According to HSEsol, Ta substituting for Al in rhombohedral BiAlO3 in R3c (1 in 8) (remark: doubtful: the k-points may have missed a band edge, or a crossing of bands) has a calculated energy gap between occupied and unoccupied states of 1.096 eV. At the LDA level, Ti substituting for In (site 1 of 4) in In4Al3PAs6 in R3m (1 in 12) shows a calculated energy gap between occupied and unoccupied states of 0.000 eV. According to HSE06, FeC6N6H8O2 in C2/m, #12 has a calculated energy gap between occupied and unoccupied states of 3.252 eV and a maximum site-projected spin moment of 3.638 Bohr magnetons. According to r2SCAN, In7As3Sb4 in Cm has a calculated energy gap between occupied and unoccupied states of 0.000 eV. According to r2SCAN, Cd replacing Ga (site 2 of 2) in In3Ga2AsSb4 in C2, #5 (1 in 6) has a calculated energy gap between occupied and unoccupied states of 0.000 eV. At the rVV10 level, P replacing Te (site 1 of 2) in W3Se2Te4 in P-6m2, #187 (1 in 16) shows a calculated energy gap between occupied and unoccupied states of 0.000 eV. At the vdW-DF3-opt2 level, Hf replacing Ta in Ta2Nb4VN7 in P-6m2, #187 (25% Hf) shows a calculated energy gap between occupied and unoccupied states of 0.000 eV. According to HSE06, Zn replacing Ga in ZrAuGa in Pnma, #62 (1 in 8) (remark: doubtful: the cell isn't fully relaxed) has a calculated energy gap between occupied and unoccupied states of 0.000 eV. At the HSE06 level, 2H graphite (carbon) shows a calculated energy gap between occupied and unoccupied states of 0.000 eV. According to HSE06, Er replacing Gd (site 2 of 2) in cubic gadolinium(III) oxide (1 in 16) has a calculated energy gap between occupied and unoccupied states of 5.109 eV, a net spin magnetization integrated over the cell of 108 Bohr magnetons and a maximum site-projected spin moment of 6.844 Bohr magnetons. At the r2SCAN0 level, a neutral interstitial F atom in Ba2H3I in P-3m1, #164 (24-atom cell) shows a calculated energy gap between occupied and unoccupied states of 2.465 eV, a net spin magnetization integrated over the cell of 1 Bohr magnetons and a maximum site-projected spin moment of 0.333 Bohr magnetons. At the HSE06 level, a neutral Cr-site vacancy in Cr3GaHfSe8 in R3m, #160 (26-atom cell) shows a calculated energy gap between occupied and unoccupied states of 0.000 eV, a net spin magnetization integrated over the cell of 12 Bohr magnetons and a maximum site-projected spin moment of 3.176 Bohr magnetons. According to r2SCAN, a neutral In-site vacancy (site 1 of 5) in In5Al3As4Sb4 in R3m, #160 (64-atom cell) has a calculated energy gap between occupied and unoccupied states of 0.000 eV. At the HISS level, a neutral Ba-site vacancy in LiBaSb in P63/mmc, #194 (24-atom cell) shows a calculated energy gap between occupied and unoccupied states of 0.000 eV. At the B3PW91 level, Cd4Hg4S5Te3 in Pm, #6 shows a calculated energy gap between occupied and unoccupied states of 0.000 eV. According to vdW-DF-C09, Cd2Hg5Te7 in I-4m2, #119 has a calculated energy gap between occupied and unoccupied states of 0.000 eV.